SevenNet-l3i5 (machine-learned potential) run on ZnSnSeTe in R3m (remark: doubtful: it relaxed to a cell whose proportions differ from the given one's by over 8%; without LO-TO splitting) finished: highest zone-center phonon = 187 cm⁻¹
WC run on cementite-type tricobalt carbide finished: magnetic moment = 0.8 μB per atom
r²SCAN run on ordered Hf0.5Zr0.5GeO4 in P2 finished: calculated band gap = 3.9 eV
PBEsol run on Zn2HfSnO6 in P21/c, +3% biaxial strain in the (010) plane, other dimensions held finished: electron effective mass = 0.25 electron masses
r²SCAN run on Al2PAs in R3m, +3.6% shear strain between [0001] and [1-100] finished: calculated band gap = 1.6 eV
MACE-MPA-0 (machine-learned potential) run on WSnS4 in Cmmm (remark: doubtful: it relaxed to a cell whose proportions differ from the given one's by over 8%) finished: formation energy = -0.2 eV per atom
MACE-MPA-0+D3(BJ) (machine-learned potential) run on Ce3ZrO8 in C2/m finished: lowest optical phonon at the zone centre (negative if imaginary) = 59.97 cm⁻¹
WC run on cubic LaAlO3 in Pm-3m, on the lattice of YAlO3 finished: calculated band gap = 3.5 eV; vs experiment: unstrained LaAlO3 (phase not stated): band gap = 5.8 eV
PET-OMAD-S (machine-learned potential) run on Zn3S2Te in P3m1 finished: shear modulus (Hill average) = 29.55 GPa, Young's modulus (Hill average) = 76.70 GPa, elastic constant C11 = 108.9 GPa, elastic constant C12 = 42.01 GPa, elastic constant C13 = 35.60 GPa, elastic constant C33 = 124.7 GPa
PBE run on PbZnS2 in R-3m finished: elastic constant C33 = 112.9 GPa, elastic constant C44 = 24.19 GPa
PBE0 run on BaCaTi2O6 in P4/mmm, P4/mmm order with 67% unlike pairs finished: calculated band gap = 4.0 eV
HSE06 run on ordered Cs0.5Rb0.5Cl in P4/mmm finished: calculated band gap = 6.4 eV